DFT results

Compound; Space group; Method; DOS within ~0.4 eV of EF [states/eV per atom]
triclinic Si3C; P-1, #2; HSE06 hybrid DFT; 0.145